[PBEsol] HfZrSn2Se8 (C2), -1% biaxial strain parallel to (010) (remark: doubtful): hole mass (harmonic mean over directions) = 0.631 m_e
[PBE] Li2TaNbO6 (P4/m): hole mass (harmonic mean over directions) = 1.718 m_e
[PBE] Ba2ZrTiO6 (P4/mmm), +1.5% biaxial strain parallel to (110): hole mass (harmonic mean over directions) = 1.324 m_e, energy relative to the unstrained cell = 5.645 meV/atom, mean in-plane stress, positive in tension = 4.402 GPa
[r2SCAN] Li2HfWO6 (P4/m): hole mass (harmonic mean over directions) = 1.784 m_e
[PBEsol] CdSn2SSe2 (P3m1), keeping the PbSn2SSe2 lattice (remark: doubtful: the gap is so narrow that the bands may be inverted): hole mass (harmonic mean over directions) = 0.283 m_e
[PBEsol] Pb2BiNbO6 (Pmm2), at 4 GPa (remark: doubtful): hole mass (harmonic mean over directions) = 1.370 m_e
[r2SCAN+rVV10] Pb4Sb2S5Te2 (R-3m), ε_[1-100] = -1.6%, uniaxial: hole mass (harmonic mean over directions) = 0.135 m_e, energy relative to the unstrained cell = 1.489 meV/atom, uniaxial stress, positive in tension = -1.051 GPa
[LAK] HfZrTi2O8 (C2/m), -0.5% biaxial strain parallel to (100): hole mass (harmonic mean over directions) = 2.020 m_e